Compound & Symmetry & System & Theory & Remark & Result \\
\hline
4H-SiC & - & C-site Cl adjacent to H in an interstitial position ($\mathrm{Cl_{C}}$–$\mathrm{H_{i}}$), 4H polytype, charge +1, spin 1/2, on the quasi-cubic site of C, about C1 symmetry, nucleus: Cl with 4 Si at 2.21 to 2.51 Å, part of the defect, 2.51 Å from the atom with the most spin & DD-PBE0 on HSE06 geometries & the sign means little, as η is near 1 & ³⁵Cl NQCC 15.7 MHz \\
β-Si$_3$N$_4$(0001) with 6.0 NH$_2$ and 6.0 NH per nm², after F-for-NH$_2$ exchange at 6.0 per nm² & - & reaction NH2(surface) + HF(g) → F(surface) + NH3(g), 1.50 nm² surface cell & RPBE//r2SCAN+rVV10 & not checked against measurements & mean differential reaction energy over the range from zero to this coverage -1.09 eV; mean reaction energy between 4.0 nm⁻² and this coverage -0.98 eV \\
a Si dangling bond (backed by two Ge and one O) near the interface of HfO2/SiO2 on Si0.75Ge0.25(001) strained to Si & - & 0.4 Å into the Si0.75Ge0.25 from interface 4, the lower (001) face of Si0.75Ge0.25 against SiO2, total charge 0, reaction: Si-H + HF → Si-F + H2 & r2SCAN+rVV10 & one path at one site in one model; the products have a lower arrangement; not checked against measurements & final-state energy relative to the isolated neutral passivated site and gas-phase HF -1.51 eV \\
clean (0001) surface of ruthenium & - & reaction Ru(chd)(CO)3 → C9H7O3Ru* + H* (by C-H scission; Ru(chd)(CO)3 = tricarbonyl(1,3-cyclohexadiene)ruthenium) at a full inhibitor layer of butanethiol (bound by BuSH → C4H9S* + ½ H2; 5.7 per nm²), less one molecule per cell,, 1.57 nm² supercell, gas pressure 10 Pa & transition-state theory on rev-vdW-DF2//r2SCAN+rVV10 & not checked against measurements; a product has no bond to the surface, and might desorb; an unconfirmed saddle; assumes that the H is carried off; with estimated vibrations & log10 of the net rate per site in s⁻¹ at 150 °C, ignoring competing reactions -15.8; log10 of the net rate per site in s⁻¹ at 250 °C, ignoring competing reactions -13.6; log10 of the net rate per site in s⁻¹ at 350 °C, ignoring competing reactions -12.0 \\
Ga$_2$O$_3$ in the amorphous phase & - & O atom (bonded to 3 Ga; to 4 Ga without the defect; 3.40 Å from the defect) at interstitial H (charge -1; as a hydroxyl; nearest metals Ga at 2.4 Å, Ga at 2.4 Å, Ga at 2.8 Å, Ga at 3.0 Å and Ga at 3.3 Å) & r²SCAN & not checked against measurements; a learned potential made the glass; metals trap two of the electrons, and in HSE06 such forms are almost never as stable as charge +1; includes a lasting rearrangement of the glass; without the cell's charged background, about 0.2 eV higher per unit of positive charge; with the core hole its sign may differ & O 1s binding energy shift in the initial-state approximation, relative to the O mean in the pristine film 0.39 eV; O 1s binding energy shift without final-state effects, relative to the same atom in the absence of the defect -0.28 eV \\
reduced-density amorphous InGaZnO$_4$ (ρ = 5.53 g cm⁻³) & - & O atom (bonded to 1 In and 3 Ga at 1.87 to 2.31 Å), no defects, quench #7 & r2SCAN with semicore states & such values missed their lab check; a learned potential made the glass & NQCC C_Q for ¹⁷O 3.86 MHz \\
adsorbed CH$_3$CH(CH$_3$)CH$_3$ on Al/Ni-terminated NiAl(110) & - & - & detailed balance with unit sticking on r2SCAN+rVV10//rev-vdW-DF2 & the same calculation in rev-vdW-DF2 missed its lab check on binding energies & log₁₀ of the desorption rate coefficient in s⁻¹ at 200 °C 11.5; log₁₀ of the desorption rate coefficient in s⁻¹ at 300 °C 12.0; log₁₀ of the desorption rate coefficient in s⁻¹ at 400 °C 12.4 \\
hydroxylated monoclinic ZrO2(-111), with 4.5 bridging OH per nm² & - & etch step HCl(g) → Cl (on 1 Zr) + H (on 1 O) (HCl splitting its H-Cl bond, starting over Zr and O), 1.33 nm² surface cell & r2SCAN+rVV10 & not checked against measurements; no saddle was found & activation energy relative to the start of the reaction path 0.00 eV \\
AlN (wurtzite), In content 8.33% of all cation sites, In in alternate (0001) layers only & - & fully relaxed Al$_{44}$In$_4$N$_{48}$ supercell & GGA-PBEsol & not checked against measurements & a 3.146 Å; c 5.050 Å \\
perovskite SrTiO3 with 1 La for Sr and 1 Al for Ti in 4 formula units & - & lowest arrangement found, (001) film clamped to the lattice of SrVO3, space group P2, pseudocubic axes a ≤ b & GGA-PBEsol & not checked against measurements; for one orientation of the dopants & lattice constant a 3.811 Å; lattice parameter b 3.811 Å; lattice constant c 3.915 Å; V$_{cell}$/Z 56.85 Å³; mean octahedron–anion–octahedron bond angle 170.6 degrees \\
Si2N2O & Cmc21 & Al on Si's site next to a vacancy of O, charge +1 & r²SCAN & such values missed their lab check & initial-state N 1s ΔBE referenced to the defect-free host (1 atom, distance to defect center 2.1 Å, algebraic minimum over 2 nonequivalent sites at that distance) 0.14 eV; mean N 1s BE shift vs. defect-free bulk in the initial-state approximation (2 atoms 2.1 Å from the defect centre, higher-valued of 2 groups at this distance) 0.22 eV; initial-state ΔBE(N 1s) vs. defect-free crystal (single atom at r = 3.2 Å from defect center) 0.48 eV; initial-state ΔBE(N 1s) vs. defect-free crystal (single atom at r = 3.4 Å from defect center) 0.40 eV; ΔE$_B$(N 1s) relative to the perfect crystal (initial state, mean of 2 atoms 3.5 Å from the defect centre) 1.63 eV; initial-state ΔBE(N 1s) vs. defect-free crystal (single atom at r = 3.8 Å from defect center) 1.76 eV \\
As_2O≡Ga• defect near the interface of Al$_2$O$_3$ on cation-ended In$_{0.5}$Ga$_{0.5}$As(001) & - & 0.5 Å into the In0.5Ga0.5As from interface 2, the lower cation-terminated (001) face of In0.5Ga0.5As against Al2O3, total charge 0, reaction: Ga• + H2O → Ga-OH + H & HSE & one path at one site in one model; the released atom ends up bonded, not free; the products have a lower arrangement; not checked against measurements & E$_a$,rev 0.31 eV \\